HfZrO4 (P-1), interstitial Al, an ordered alloy by DD-RSH-CAM (remark: this charge state isn't settled) => d_min(Al–O), q = +3 1.76 angstrom, d_min(Al–O), q = +1 1.75 angstrom
lead zirconium titanium oxide Pb2ZrTiO6 (#160), titanium-site aluminum (Al_Ti) by HSE06 => d_min(Al–O), q = +1 1.81 angstrom, aluminum displacement from the lattice site in the +1 charge state 0.33 angstrom, d_min(Al–O), q = -1 1.92 angstrom, aluminum displacement from the lattice site in the -1 charge state 0.07 angstrom
ferroelectric LiNbO3 (R3c), Al on Li's site by r²SCAN => d_min(Al–O), q = +2 1.89 angstrom, aluminum displacement from the lattice site in the +2 charge state 0.15 angstrom, d_min(Al–O), q = +1 1.88 angstrom, aluminum displacement from the lattice site in the +1 charge state 0.16 angstrom
monoclinic HfO2 (P21/c), Al on Hf's site by HSE06 => d_min(Al–O), q = +1 1.80 angstrom, aluminum displacement from the lattice site in the +1 charge state 0.46 angstrom, d_min(Al–O), q = -1 1.86 angstrom, aluminum displacement from the lattice site in the -1 charge state 0.24 angstrom
zircon-type HfSiO4, silicon-site aluminum (Al_Si) by HSE06 => d_min(Al–O), q = 0 1.70 angstrom, aluminum displacement from the lattice site in the 0 charge state 0.16 angstrom, d_min(Al–O), q = -1 1.73 angstrom, aluminum displacement from the lattice site in the -1 charge state 0.00 angstrom
rutile GeO2 (#136), aluminum at an interstitial site (Al_i) by r²SCAN => d_min(Al–O), q = +3 1.75 angstrom
ZrSiO4 (#141), silicon-site aluminum (Al_Si) by HSE06 => d_min(Al–O), q = 0 1.70 angstrom, aluminum displacement from the lattice site in the 0 charge state 0.16 angstrom, d_min(Al–O), q = -1 1.73 angstrom, aluminum displacement from the lattice site in the -1 charge state 0.00 angstrom
monoclinic ZrO2 (#14), zirconium-site aluminum (Al_Zr) by DD-RSH-CAM => d_min(Al–O), q = +1 1.82 angstrom, aluminum displacement from the lattice site in the +1 charge state 0.47 angstrom, d_min(Al–O), q = -1 1.86 angstrom, aluminum displacement from the lattice site in the -1 charge state 0.25 angstrom